Computed values

hexagonal Al1 Ge1 Y1 (space group P-6m2, #187) was studied in DFT-r2SCAN, where its E_form equals -0.68 eV atom⁻¹.
rhombohedral Al4 Ge2 La1 Ni1 (space group R-3m, #166) was studied in phonons alone in r2SCAN, at 300 K, where its r2SCAN electron mean free path at room temperature equals 18.2 nm.
Within DFT-PBEsol, HgNb3S6 (space group P-6m2) is found to have an E_form of -0.99 eV atom⁻¹.
monoclinic F2 O1 Zn2 (space group C2/c, #15) was studied in rev-vdW-DF2, where its cell volume per atom equals 11.9 Å3/atom.
Within DFT-r2SCAN, hexagonal F2 O1 Ti1 (space group P-6m2, #187) (remark: without LO-TO splitting) is found to have a highest optical phonon frequency at Γ of 878 cm⁻¹.
Within the Bethe-Salpeter equation (on r2SCAN's bands), monoclinic Cs1 O2 Rb1 Sn1 (space group P21/m, #11) is found to have a S1 exciton binding energy (BSE) of 0.500 eV, a splitting between the lowest singlet and the lowest bright exciton of 0.000 meV, a splitting between the lowest singlet and the first non-dark singlet of 0.000 meV and a singlet–triplet energy gap ΔEST of 259.0 meV.
cubic Au1 Na1 Sb1 (space group F-43m, #216) was studied in DFT-r2SCAN, where its cell volume per atom equals 23.9 Å3/atom.
CuZn4PS3 (space group R3m) was studied in DFT-r2SCAN, where its mass density equals 4.48 g/cc, its signed distance to the hull of all other phases (positive above) equals 37 meV per atom and its cohesive energy of the solid equals 3.14 eV atom⁻¹.
Within DFT-r2SCAN, rhombohedral In1 Sb1 Se2 (space group R-3m, #166) is found to have a cell volume per atom of 27.4 Å3/atom.
Within DFT-r2SCAN, CaCdGe2N4 (space group I-4) is found to have a mass density of 5.56 g/cc, a signed distance to the hull of all other phases (positive above) of 13 meV per atom and a cohesive energy of the solid of 4.20 eV atom⁻¹.
Within DFT-r2SCAN, zircon-type ScAsO4 (space group I41/amd, #141) (remark: without LO-TO splitting) is found to have a highest optical phonon frequency at Γ of 912 cm⁻¹.
Within DFT-r2SCAN, tetragonal Mo1 Se4 Tl2 (space group I-42m, #121) is found to have a cell volume per atom of 34.0 Å3/atom.
Within DFT-HSE06, Pd2TeI2 (space group I41/amd) is found to have a calculated band-gap energy of 1.11 eV.
orthorhombic Ag1 Li3 S2 (space group Ibam, #72) was studied in DFT-HSE06, where its calculated band-gap energy equals 3.13 eV.
orthorhombic Ca3 In2 P4 (space group Pnnm, #58) was studied in DFT-r2SCAN, where its cell volume per atom equals 24.0 Å3/atom.
tetragonal Mg1 P2 Ru2 (space group I4/mmm, #139) was studied in DFT-r2SCAN, where its E_form equals -0.72 eV atom⁻¹.